LaSc3O6 (space group Imm2), -0.5% biaxial strain in the (010) plane by mBJ => hole mass (harmonic mean over directions) 1.367 m_e
SrGaTaO5 (space group C2/c) by PBEsol => volume 13.6 Å³ per atom
Mg2Sc6O (space group Fm-3m), -1.5% biaxial strain in the (110) plane by HSE12s => volume 20.6 Å³ per atom
Ti2FeIr2CuGa2 (space group P-4m2), -1% biaxial strain in the (001) plane by r²SCAN => magnetic moment 0.18 μB per atom
CrAu4Mg3 (space group I4/mmm) by BEEF-vdW (remark: not the ground state) => formation energy -0.39 eV per atom
C5FeO5 (space group C2/c) by GW (G₀W₀@r2SCAN) => calculated band gap 6.35 eV
LaInHgS3 (space group Cmcm), -0.5% uniaxial strain along [100] by PBEsol => hole mass (harmonic mean over directions) 0.519 m_e, energy relative to the unstrained cell 0.068 meV/atom, uniaxial stress, positive in tension -0.147 GPa
MnNb2S4Se2 (space group P3m1), spins alternating (0001) planes by rVV10 => volume 20.7 Å³ per atom